Simulation summary

compound  space group  method  remark  hole mass (harmonic mean over directions) [m_e]
ScCu<sub>2</sub>GaO<sub>4</sub>  P-3m1  PBE+U  doubtful  3.152